DFT results

Compound  Symmetry  System  Theory  Theoretical band gap [eV]  observed
Ta3ZrN4  P-6m2  on the lattice of Ta3NbN4  DFT-PBEsol  0.00  -
ordered PtSe1.2Te0.8  P3m1, No. 156  uniaxial [11-20] strain of +1.5%  r2SCAN+D3(BJ)  0.00  -
rutile stannic oxide  -  (100) biaxial strain, ε = +1.5%  DFT-HSE06  2.74  SnO2 (P42/mnm): band gap 3.5 eV (n-type electrode)
SnBr2I2  C2/c, No. 15  P = 3 GPa  rVV10  1.17  -